Calculations on PtSiS (P213) with TASK yield a calculated excess of the least direct gap over the band gap in TASK of 0.28 eV.
Calculations on Li2CdCl4 (Cmmm) with TASK yield a calculated excess of the least direct gap over the band gap in TASK of 0.04 eV.
With TASK, we obtain for Ruddlesden-Popper caesium tetrachlorocadmate a calculated excess of the least direct gap over the band gap in TASK of 0.40 eV.
With TASK, we obtain for Li2Al3TaO8 (R-3m) a calculated excess of the least direct gap over the band gap in TASK of 0.00 eV.
Calculations on TaMnFeSi (F-43m) with TASK yield a calculated excess of the least direct gap over the band gap in TASK of 0.19 eV.
With TASK, we obtain for orthorhombic indium monochloride (InCl) (Cmcm, orthorhombic) a calculated excess of the least direct gap over the band gap in TASK of 0.10 eV.
Calculations on tetragonal ZnCs3Cl5 (I4/mcm, tetragonal) with TASK yield a calculated excess of the least direct gap over the band gap in TASK of 0.00 eV.
Calculations on cubic lutetium oxide fluoride (LuOF) (F-43m, cubic) with TASK yield a calculated excess of the least direct gap over the band gap in TASK of 0.15 eV.
Calculations on IrPS (P213) with TASK yield a calculated excess of the least direct gap over the band gap in TASK of 0.49 eV.
Calculations on hexagonal lithium barium orthophosphate (LiBaPO4) (P63, hexagonal) with TASK yield a calculated excess of the least direct gap over the band gap in TASK of 0.15 eV.
Calculations on orthorhombic TaYON2 (Ama2, orthorhombic) with TASK yield a calculated excess of the least direct gap over the band gap in TASK of 0.63 eV.
With TASK, we obtain for trigonal SnLi2Cl6 (P-31m, trigonal) a calculated excess of the least direct gap over the band gap in TASK of 0.06 eV.